Calculated properties

Within r²SCAN, the bcc Mo(110) / MnP-type NiSi(010) junction (listed from the bottom up, matched at 12:3 surface cells, strained by up to 1%, each crystal's close-packed rows turned from the last one's by 22°) (remark: this method missed its lab check; an idealized interface) is found to have a Mo/NiSi work of adhesion, Mo lower and NiSi upper of 3.95 J/m².
Within RPBE, the Cu/Ti/Cu via interface, fcc Cu(111) on both sides, with 2 atomic planes of hcp Ti(0001) (stack listed bottom to top, 4:3:4 surface unit cells, maximum strain 0.4%, twist between close-packed rows of successive crystals 30° then 30°, leads twinned) (remark: the same calculation in r2SCAN missed its lab check; an idealized interface; a lower structure may exist) is found to have a W_ad of the Ti/upper Cu interface of 2.69 J/m².